Experimentally, Bi2Te3 (R-3m) has an ionisation energy of 5.3 eV (photoemission threshold). Calculations on an ultrathin sheet of rhombohedral bismuth telluride (1L) with r²SCAN+D3(BJ) yield an ionisation energy of 5.62 eV.
Calculations on the (11-20) surface of Cd2CaAs2 [P-3m1, trigonal] (4.5-Å-thick slab) with MS2 yield an ionisation energy of 4.75 eV.
Measurements on CsCl (Pm-3m) find an ionisation energy of 7.71 eV (photoelectric threshold). Calculations on the (110) surface of alpha-cesium chloride [Pm-3m, cubic] (14.4-Å-thick slab) with WC yield an ionisation energy of 5.41 eV.
With PBEsol, we obtain for the (11-20) surface of ZnMgNF [P-6m2, hexagonal] (7.0-Å-thick slab) an ionisation energy of 4.59 eV.
With HSE06@PBE, we obtain for the (110) surface of Na2S [Fm-3m] (11.3 Å film) an ionisation energy of 5.33 eV.
With LDA, we obtain for an ultrathin sheet of InSbSe3 [R3m, rhombohedral] (2 monolayers) (remark: doubtful) an ionisation energy of 4.96 eV.
With revPBE, we obtain for the (11-20) surface of PdRb2C2 [P-3m1, trigonal] (5.3-Å-thick slab) an ionisation energy of 1.37 eV.
Calculations on the (110) surface of zinc-blende Si0.5Ge0.5 (H-capped slab of thickness 7.9 Å) with WC yield an ionisation energy of 4.60 eV.